DFT results

Crystal & Symmetry & Case & Functional & Remark & Result \\
\hline
bare (10-10)-oriented AlN surface & - & ordered monolayer of the thiol C8H18S (R-SH → RS* + H*, R = octyl, H* on a surface anion), 2.59 molecules/nm², 2 per cell & optB88-vdW on rev-vdW-DF2 geometries & this kind of calculation missed its lab check; such changes were mostly too negative & Φ$_{coated}$ − Φ$_{uncoated}$ (step in E$_{vac}$ at zero band bending) -0.72 eV \\
amorphous AlOF (a-AlOF) & - & ligand transfer F* + Hacac → acac* + HF, which hands acac to a top Al atom (originally bonded to 4 F and 2 O), surface area of 1.39 nm² per cell & transition-state theory on r2SCAN+rVV10 & this method missed its lab check on barriers; a higher saddle may lie on the way; a lower path may exist; one site of one small amorphous model; the barrier may be largely the molecule's release from another site; the starting site has a lower form & log10 of the kinetic constant in s⁻¹ for the adsorbed molecule passing over the barrier at 150 °C -10.9; log10 of the kinetic constant in s⁻¹ for the adsorbed molecule passing over the barrier at 250 °C -6.4; log10 of the kinetic constant in s⁻¹ for the adsorbed molecule passing over the barrier at 350 °C -3.3 \\
substitutional N at the O site in a-InGaZnO with In:Ga:Zn = 2:1:2 & - & O site, original bond lengths 2.01 Å (Zn) and 2.08, 2.19, 2.24 Å (In) & HSE06 (relaxed in HSE06) & a learned potential made the glass; not checked against measurements, and a related check on crystals missed; one site in one model & effective electron–electron correlation energy U -0.82 eV \\
Os$_2$Al$_3$ & I4/mmm & vacancy-mediated Al self-diffusion jump, 2.78 Å hop from Wyckoff site 2a to Wyckoff site 4e on the Al sublattice, jump vector (0, 0, 0.2) in fractional coordinates & RPBE + a wind-force scattering model & the same calculation in r2SCAN missed its lab check; its sign is often wrong in transition metals & electron-wind coefficient K = Z*$_{wind}$ ρ for current along the jump (negative for a push along the electron flow) -113 micro-ohm cm \\
α-As$_2$Te$_3$ & C2/m & germanium dopant on a tellurium site (Ge$_\text{Te}$), Wyckoff letter i, multiplicity 4, bonded to 3 As, mean bond length 2.80 Å & r2SCAN+rVV10 & this charge state isn't settled & nearest-neighbour Ge–As distance, charge state +2 2.51 Å; Δr(Ge) from the lattice site, q = +2 1.36 Å; nearest-neighbour Ge–As distance, charge state -2 2.54 Å; Δr(Ge) from the lattice site, q = -2 0.25 Å \\
Ru(EtCp)2 adsorbed on Ru(0001) precovered with 5.0 O per nm² & - & 1.59 nm² cell & rev-vdW-DF2 & - & net atoms-in-molecules (AIM) charge of the adsorbate 0.17 e; Δφ on adsorption -1.42 eV; top harmonic vibrational frequency of the adsorbed species 3157 cm⁻¹ \\
gas-phase reaction AlF3(thf) → AlF3 + THF & - & thf: tetrahydrofuran & r2SCAN-D4//PBE0-D3(BJ) & this method missed its lab check & bond dissociation enthalpy at 298 K 163.4 kJ/mol \\
reaction AlH2(Me-amd)* → AlH(Me-amd)* + H* on Ir(111) & - & Me-amd: N,N'-dimethylacetamidinate & RPBE//rev-vdW-DF2 & this method puts whole depositions too far uphill; a bond is so stretched that an adsorbate may be little more than its pieces & reaction energy at infinite separation of the adsorbed species 0.02 eV \\